Computed values

Task: estimate the HSE06 on r2SCAN geometries result for a Ga atom (bonded to 5 O; to 4 O without the defect; 3.45 Å from the defect) at interstitial H (charge -1; as a hydroxyl; nearest metals Ga at 2.5 Å, In at 2.7 Å, Ga at 3.2 Å, In at 3.2 Å and Ga at 3.5 Å) in amorphous In-Ga-Zn-O (In:Ga:Zn = 2:2:1) (remark: such values missed their lab check; a learned potential made the glass; it may ionize in a larger cell; metals trap two of the electrons, and in HSE06 such forms are almost never as stable as charge +1; includes a lasting rearrangement of the glass).
Answer: ⁷¹Ga QCC (C_Q) -26.9 MHz

Task: estimate the r²SCAN result for a Ga atom (bonded to 4 O at 1.83 to 1.92 Å) in melt-quenched amorphous InGaZnO4 (quench rate 3 K/ps) (defect-free, quenched sample 1) (remark: such values missed their lab check; a learned potential made the glass).
Answer: ⁷¹Ga QCC (C_Q) 15.9 MHz and quadrupolar asymmetry parameter η_Q 0.67